4H-SiC (P63mc), Mn on Si's site, 4H polytype, quasi-cubic (k) Si site, charge +1, 2 unpaired electrons, no free-carrier scattering, 1e20 defects/cm³, 300 K, relaxation-time approximation by r2SCAN + T-matrix and Boltzmann transport (remark: this method missed its lab check on dopants that give free carriers; the defect's scattering is probably a little low; leaves out scattering by the defect's spin or reorientation) => vibrational frequency below which modes carry 50% of the phonon heat flux 3.3 THz, phonon mean free path ℓ at which the normalised accumulated κ is 50% 1300 nm